Calculated properties

r2SCAN with HSE06 band edges predicts that a nickel atom occupying an aluminum lattice site (Ni_Al) in AgHg2AlS4 (silver mercury aluminum sulfide) in I-42m (remark: further charges may be stable) has a transition level above valence band (+3/0) of 0.05 eV, a transition level below conduction band (+3/0) of 1.51 eV, a transition level above valence band (0/-1) of 1.01 eV and a transition level below conduction band (0/-1) of 0.56 eV.